Bi₃InPd₁₂ (space group P4/mmm) by r2SCAN → interband ε2 at 0.5 eV 35, interband ε2 at 0.75 eV 32, interband ε2 at 1 eV 41, interband ε2 at 1.25 eV 39, interband ε2 at 1.5 eV 39, interband ε2 at 2 eV 35
Y5MgAl4 (space group P4/mmm) by r2SCAN → interband ε2 at 0.5 eV 16, interband ε2 at 0.75 eV 13, interband ε2 at 1 eV 23, interband ε2 at 1.25 eV 30, interband ε2 at 1.5 eV 40, interband ε2 at 2 eV 27
Y₂CaP (space group R3̄m) by r2SCAN+rVV10 → interband ε2 at 0.5 eV 33, interband ε2 at 0.75 eV 23, interband ε2 at 1 eV 22, interband ε2 at 1.25 eV 22, interband ε2 at 1.5 eV 13, interband ε2 at 2 eV 5.8
SnNiMg (space group Pnma) by r2SCAN → interband ε2 at 0.5 eV 68, interband ε2 at 0.75 eV 43, interband ε2 at 1 eV 29, interband ε2 at 1.25 eV 25, interband ε2 at 1.5 eV 15, interband ε2 at 2 eV 10